DFT results

open-framework Si (Si24) (+2.25% shear strain between [010] and [100]) was studied in Stillinger-Weber (force field), where its energy relative to the unstrained cell equals 1.314 meV/atom and its shear stress equals 0.840 GPa.
Within SevenNet-l3i5 (machine-learned potential), CoHfInTi (P4mm) (+2% uniaxial strain along [110], other dimensions held) is found to have an energy relative to the unstrained cell of 3.553 meV/atom and a uniaxial stress, positive in tension of 3.177 GPa.
Within HSE06, AlFe3Pt12 (P4/mmm) (+2.25% biaxial strain in the (001) plane, other dimensions held) (remark: doubtful) is found to have an energy relative to the unstrained cell of 23.25 meV/atom and a mean in-plane stress, positive in tension of 10.66 GPa.
Within MACE-MPA-0 (machine-learned potential), Cd2Hg3S2Se3 (Cm) (-2.4% biaxial strain in the (100) plane) is found to have an energy relative to the unstrained cell of 6.241 meV/atom and a mean in-plane stress, positive in tension of -1.427 GPa.
Al3Ga2N4P2Sc (Cm) (+2% biaxial strain in the (001) plane, other dimensions held) was studied in PBEsol, where its energy relative to the unstrained cell equals 9.076 meV/atom and its mean in-plane stress, positive in tension equals 4.995 GPa.
Within r2SCAN, Cr2Ta5V (I4/mmm) (+4.5% biaxial strain in the (110) plane, other dimensions held) is found to have an energy relative to the unstrained cell of 81.34 meV/atom and a mean in-plane stress, positive in tension of 16.80 GPa.
Within MACE-MPA-0+D3(BJ) (machine-learned potential), willemite-II N4Si3 (+0.5% biaxial strain in the (001) plane) is found to have an energy relative to the unstrained cell of 0.549 meV/atom and a mean in-plane stress, positive in tension of 1.858 GPa.
Within CHGNet 0.3.0 (machine-learned potential), Sr3TiAl2O9 (P-3m1) (+3% uniaxial strain along [0001]) is found to have an energy relative to the unstrained cell of 5.975 meV/atom and a uniaxial stress, positive in tension of 5.607 GPa.
Fe3Mn2Ni2 (I4mm) (-3% biaxial strain in the (110) plane, other dimensions held) was studied in MEAM (force field), where its energy relative to the unstrained cell equals 24.89 meV/atom and its mean in-plane stress, positive in tension equals -12.23 GPa.
Fe3LaO9Sr2 (P-3m1) (-1% biaxial strain in the (0001) plane) was studied in SevenNet-l3i5 (machine-learned potential), where its energy relative to the unstrained cell equals 1.600 meV/atom and its mean in-plane stress, positive in tension equals -2.164 GPa.
C2H6N10S2 (P-1) (-0.5% biaxial strain in the (001) plane) was studied in r2SCAN+D3(BJ), where its energy relative to the unstrained cell equals 0.079 meV/atom and its mean in-plane stress, positive in tension equals -0.258 GPa.
Within rigid-ion Morse (force field), 3R-AlCuO2 (+2% uniaxial strain along [0001]) is found to have an energy relative to the unstrained cell of 8.828 meV/atom and a uniaxial stress, positive in tension of 13.83 GPa.
Al3Ga3N2P4 (P3m1) (-1.2% biaxial strain in the (11-20) plane) was studied in r2SCAN+D4, where its energy relative to the unstrained cell equals 3.683 meV/atom and its mean in-plane stress, positive in tension equals -2.984 GPa.
Cu2GeS2Te2Zn (C2) (-1.2% biaxial strain in the (001) plane) was studied in PBEsol, where its energy relative to the unstrained cell equals 2.139 meV/atom and its mean in-plane stress, positive in tension equals -1.309 GPa.
Within PET-OMAD-S (machine-learned potential), BeMg2Te5Zn2 (I-4m2) (-2.4% uniaxial strain along [110], other dimensions held) is found to have an energy relative to the unstrained cell of 3.131 meV/atom and a uniaxial stress, positive in tension of -1.473 GPa.
In2Ga2P3As (Pm) (+0.75% biaxial strain in the (001) plane) was studied in GFN1-xTB (tight binding), where its energy relative to the unstrained cell equals 1.047 meV/atom and its mean in-plane stress, positive in tension equals 0.911 GPa.
Within PET-OMat-S (machine-learned potential), red lead (O4Pb3) (-2.4% uniaxial strain along [110]) is found to have an energy relative to the unstrained cell of 2.058 meV/atom and a uniaxial stress, positive in tension of -1.387 GPa.
monoclinic Ga2S3 (Cc) (+3.38% shear strain between [001] and [010]) was studied in PET-MAD-S 1.6+D3(BJ) (machine-learned potential), where its energy relative to the unstrained cell equals 2.067 meV/atom and its shear stress equals 0.914 GPa.
post-perovskite Fe2O3 (Cmcm) (+2.4% biaxial strain in the (010) plane, other dimensions held) was studied in PET-OMat-S (machine-learned potential), where its energy relative to the unstrained cell equals 14.31 meV/atom and its mean in-plane stress, positive in tension equals 9.136 GPa.
SSn3 (Pmm2) (+3% biaxial strain in the (001) plane) was studied in PBEsol, where its energy relative to the unstrained cell equals 13.75 meV/atom and its mean in-plane stress, positive in tension equals 2.763 GPa.
Within PET-OMAD-S (machine-learned potential), HfNbSnTi (P4mm) (+1.6% biaxial strain in the (001) plane, other dimensions held) is found to have an energy relative to the unstrained cell of 7.613 meV/atom and a mean in-plane stress, positive in tension of 3.878 GPa.
Within PET-OMat-S+D3(BJ) (machine-learned potential), HfO8Ti3 (Cm) (+1% biaxial strain in the (100) plane) is found to have an energy relative to the unstrained cell of 2.022 meV/atom and a mean in-plane stress, positive in tension of 2.635 GPa.
CsGeS5Ta (P-1) (+2.4% biaxial strain in the (001) plane) was studied in r2SCAN, where its energy relative to the unstrained cell equals 3.455 meV/atom and its mean in-plane stress, positive in tension equals 0.866 GPa.
Within PET-OMat-S+D3(BJ) (machine-learned potential), Mo2S2Se2Te2W (P3m1) (-3% biaxial strain in the (0001) plane) is found to have an energy relative to the unstrained cell of 27.19 meV/atom and a mean in-plane stress, positive in tension of -7.116 GPa.